We ran r²SCAN+rVV10 on Zn3(AsO4)2·8H2O (C2/m) and found that its hydrostatic pressure coefficient of the energy gap is 36.9 meV/GPa, its calculated volume deformation potential of the band gap a_V is -1.74 eV, its calculated V(∂E_g^dir/∂V) is -2.45 eV and its bulk modulus under hydrostatic loading is 47.1 GPa.

We ran r²SCAN+rVV10 on Mn3GeS7 (P1) and found that its hydrostatic pressure coefficient of the energy gap is -58.7 meV/GPa, its calculated volume deformation potential of the band gap a_V is 1.35 eV, its calculated V(∂E_g^dir/∂V) is 0.92 eV, its d ln μ/d ln V of the magnetic moment μ is 0.18 and its bulk modulus under hydrostatic loading is 23.0 GPa.

We ran DFT-r2SCAN on PrAs2 (P21/c) (remark: 4f levels left out) and found that its hydrostatic pressure coefficient of the energy gap is -14.2 meV/GPa, its calculated volume deformation potential of the band gap a_V is 0.99 eV, its calculated V(∂E_g^dir/∂V) is 0.92 eV and its bulk modulus under hydrostatic loading is 69.7 GPa.

We ran r²SCAN+U on FeBO3 (P63/mmc) and found that its hydrostatic pressure coefficient of the energy gap is 19.7 meV/GPa, its calculated volume deformation potential of the band gap a_V is -3.25 eV, its calculated V(∂E_g^dir/∂V) is -3.39 eV, its d ln μ/d ln V of the magnetic moment μ is 0.09 and its bulk modulus under hydrostatic loading is 165 GPa. Experimentally, FeBO3 (trigonal, R-3c) has a bulk modulus of 223.5 GPa (298 K, adiabatic, Hill average of single-crystal stiffnesses, Brillouin scattering).